Simulation summary

Task: estimate the rVV10 result for C52H62Si2 (P-1) (remark: doubtful: the cell isn't fully relaxed; without LO-TO splitting).
Answer: ω<sub>max</sub>(Γ) 3143 1/cm

Task: estimate the MACE-MPA-0 (machine-learned potential) result for ScAl<sub>4</sub>N<sub>5</sub> (Immm) (-1.2% (001) biaxial strain).
Answer: volume 9.0 A^3/atom